We ran PBEsol on TiNbNi2Cu2 [#164] and found that its formation energy is -0.15 eV/atom. We ran PBEsol on Pd3Sn7 [Im-3m] and found that its formation energy is -0.33 eV/atom. We ran PBEsol on Mg4Bi2O [#139] and found that its formation energy is -0.90 eV/atom. We ran PBEsol on Sr2GaNbO6 [#87] and found that its formation energy is -2.83 eV/atom. When IrCu [#221] is calculated with r2SCAN, the formation energy is 0.28 eV/atom. When PtAgCuAl [#47] is calculated with HSE06 (remark: doubtful: it includes the strain energy of another functional's geometry), the formation energy is -0.43 eV/atom. When NiCo2CuSn4 [#12] is calculated with SevenNet-l3i5 (machine-learned potential), the formation energy is -0.07 eV/atom. When WZnAl2 [#139] is calculated with HSE06 (remark: doubtful: it includes the strain energy of another functional's geometry), the formation energy is -0.15 eV/atom. When Pb2SnZr3O9 [#65] is calculated with WC (remark: doubtful: it includes the strain energy of another functional's geometry), the formation energy is -2.46 eV/atom. We ran HSE06 on MnIrCoGe [#216] and found that its formation energy is -0.47 eV/atom. We ran MACE-MPA-0 (machine-learned potential) on PdCuPTe2 [Cmc21] and found that its formation energy is -0.14 eV/atom. We ran LDA on MgCr2Cl6 [#12] (remark: doubtful: it includes the strain energy of another functional's geometry) and found that its formation energy is -1.42 eV/atom. We ran r2SCAN+rVV10 on In6GaSb7 [#146] and found that its formation energy is -0.20 eV/atom. We ran r2SCAN on YNi2P2 [#129] and found that its formation energy is -1.07 eV/atom. When Ba2PbS3 [#164] (P3m1 ordering, 17% unlike pairs) is calculated with LDA (remark: doubtful: it includes the strain energy of another functional's geometry), the formation energy is -1.65 eV/atom. We ran WC on Y2NiZn3 [#25] (remark: doubtful: it includes the strain energy of another functional's geometry) and found that its formation energy is -0.41 eV/atom. When Mo3C2 [#63] is calculated with PBEsol, the formation energy is -0.12 eV/atom. When Mo3C2 (phase not stated) is measured, the formation enthalpy is -64 kJ/mol. When TiO [Fm-3m] is calculated with r2SCAN, the formation energy is -2.52 eV/atom. As measured, TiO (Fm-3m) has a formation enthalpy of -519 kJ/mol (cubic, 298 K). We ran r2SCAN on LaZnSbS [R-3m] and found that its formation energy is -1.34 eV/atom. We ran PET-OMat-S (machine-learned potential) on CsZn2I5 [#5] and found that its formation energy is -0.99 eV/atom. When Pb2AlTaO6 [#148] is calculated with r2SCAN+rVV10, the formation energy is -2.49 eV/atom. We ran PBEsol+D3(BJ) on Ag2SiSe3 [#9] (remark: doubtful: it includes the strain energy of another functional's geometry) and found that its formation energy is -0.13 eV/atom. When Rb2HgSnSe4 [#121] is calculated with LDA, the formation energy is -0.75 eV/atom. We ran vdW-DF3-opt2 on CdTeSe2 [#12] and found that its formation energy is -0.21 eV/atom. We ran PET-OMAD-S (machine-learned potential) on Ir2Cu3Al3 [#156] and found that its formation energy is -0.34 eV/atom. When Hf4GaSe8 [#216] is calculated with PBEsol, the formation energy is -1.16 eV/atom. When In5BP5Sb [#25] is calculated with PBEsol, the formation energy is 0.03 eV/atom. When HgBe2Zn2STe4 [#1] is calculated with SevenNet-0 (machine-learned potential), the formation energy is -0.40 eV/atom. We ran MACE-MPA-0 (machine-learned potential) on Fe5Si7 [I4mm] and found that its formation energy is -0.33 eV/atom. We ran HSE06 on Nb6W5Ni [#71] and found that its formation energy is 0.00 eV/atom. We ran r2SCAN on Nb2Os3Sn2 [#160] and found that its formation energy is -0.18 eV/atom. When AsTaO4 [Cmc21] is calculated with BEEF-vdW (remark: doubtful: it includes the strain energy of another functional's geometry), the formation energy is -2.08 eV/atom.